Computed values

rev-vdW-DF2 run on BH3 on F-precovered Rh(111) (11.9 F/nm²), cell cross-section 1.01 nm^2 finished: closest B(ads)–Rh(surf) contact = 2.16 Å, closest H(ads)–Rh(surf) contact = 1.69 Å, largest B-H bond length inside the adsorbate = 1.37 Å